compound & system & functional & remark & log₁₀ of the upper-bound high-pressure-limit rate coefficient in s⁻¹ at 200 °C & log₁₀ of the upper-bound high-pressure-limit rate coefficient in s⁻¹ at 300 °C & log₁₀ of the upper-bound high-pressure-limit rate coefficient in s⁻¹ at 400 °C \\
\hline
gas-phase reaction Mo(vinyl)F5 → MoF5 + vinyl & - & a collision-limit estimate on r2SCAN-D4//PBE0-D3(BJ) & not checked against measurements & 2.8 & 5.8 & 7.8 \\
gas-phase reaction GaCl2(NMe2) → GaCl2 + NMe2 & - & a collision-limit estimate on ωB97M-V//PBE0-D3(BJ) & not checked against measurements & -14.1 & -8.2 & -4.1 \\
the gas-phase reaction RhCp(cod) → Rh(cod) + Cp & cod: 1,5-cyclooctadiene & a collision-limit estimate on CCSD(T)//PBE0-D3(BJ) & not checked against measurements & -25.4 & -17.4 & -11.7 \\
gas-phase reaction SnCl(NH2)3 → Sn(NH2)3 + Cl & - & a collision-limit estimate on CCSD(T)//PBE0-D3(BJ) & not checked against measurements & -25.1 & -17.8 & -12.7 \\
gas-phase reaction SiH3(CH2Ph) → SiH3 + CH2Ph & - & a collision-limit estimate on PBE0-D3(BJ) & not checked against measurements & -14.5 & -8.7 & -4.7 \\
gas-phase reaction Se(SMe)2 → Se(SMe) + SMe & - & a collision-limit estimate on ωB97M-V//PBE0-D3(BJ) & not checked against measurements & -3.8 & 0.1 & 2.9 \\
the gas-phase reaction SnH3(OMe) → SnH2(OMe) + H & - & a collision-limit estimate on ωB97M(2)//PBE0-D3(BJ) & not checked against measurements & -17.4 & -11.4 & -7.2 \\
gas-phase reaction ReCp(CO)2(PH3) → ReCp(CO)(PH3) + CO & - & a collision-limit estimate on PBE0-D3(BJ) & not checked against measurements; a ground state's spin is unsure & -16.4 & -10.3 & -6.1 \\
the gas-phase reaction AlEt3(NMe3) → AlEt3 + NMe3 & - & a collision-limit estimate on r2SCAN-D4//PBE0-D3(BJ) & not checked against measurements & 6.9 & 9.0 & 10.5 \\
gas-phase reaction TaBr5 → TaBr4 + Br & - & a collision-limit estimate on CCSD(T)//PBE0-D3(BJ) & not checked against measurements & -12.8 & -7.6 & -4.0 \\
gas-phase reaction SbCl2(OiPr) → SbCl2 + OiPr & - & a collision-limit estimate on CCSD(T)//PBE0-D3(BJ) & not checked against measurements & -15.7 & -9.5 & -5.1 \\
gas-phase reaction In(iBu)3 → In(iBu)2 + iBu & - & a collision-limit estimate on PBE0-D3(BJ) & not checked against measurements & -5.5 & -0.9 & 2.4 \\